First-principles data

bixbyite In2O3 (Ia-3), Mo_In defect, charge +2, spin 1/2, on the In site with 6 O at a mean 2.19 Å, about C2 symmetry, nucleus: In with 6 O at 2.14 to 2.42 Å, 3.43 Å from the atom with the most spin, mean of 2 alike / DD-PBE0 on HSE06 geometries (remark: the isotropic part lacks core polarization) / ¹¹⁵In isotropic hyperfine constant 57.2 MHz / ¹¹⁵In anisotropic HF coupling A_aniso (A∥ = A_iso + 2A_aniso) 0.97 MHz